At the r2SCAN+U level, 12R-FeLiRb₂F₆(011̄2) surface shows an E_vac − E_VBM of 6.23 eV. At the r²SCAN level, CdNa₂Te₂(0 1 0) surface (Ibam, #72) shows an E_vac − E_VBM of 5.01 eV. According to r²SCAN, the (100) surface of LiGeBO4 (I-4) has an E_vac − E_VBM of 7.70 eV. According to r2SCAN+rVV10, BaCs₄I₆(112̄0) surface (R3̄c, #167) has an E_vac − E_VBM of 5.70 eV.